At the HSE06 level, a Ca–vacancy defect pair (Ca_Mg–V_Mg) in magnesium oxide (MgO) (most stable configuration on the diffusion path) (remark: not checked against measurements) shows a lowest principal value of the elastic dipole (positive if it expands the crystal) (charge -2, Fermi level at the valence band top) of 12.8 eV, a middle principal value of the elastic dipole (positive if it expands the crystal) (charge -2, Fermi level at the valence band top) of 14.6 eV and a highest principal value of the elastic dipole (positive if it expands the crystal) (charge -2, Fermi level at the valence band top) of 16.8 eV.

At the HSE06 level, a Zn–H defect pair (Zn_Si–H_i) in silicon (Si) (ground-state configuration in each charge state) shows a lowest principal value of the elastic dipole (positive if it expands the crystal) (charge 0) of 0.7 eV, a middle principal value of the elastic dipole (positive if it expands the crystal) (charge 0) of 9.2 eV and a highest principal value of the elastic dipole (positive if it expands the crystal) (charge 0) of 9.5 eV.